AlPb3 (space group Pm-3m) by PBEsol (remark: doubtful: the cell and its end members may not have kept one structure) -> ΔH_mix from the Fm-3m end members Pb and Al 176.6 meV per atom
AlPb (space group P4/mmm) by LAK (remark: doubtful: the cell and its end members may not have kept one structure) -> ΔH_mix from the Fm-3m end members Pb and Al 488.3 meV per atom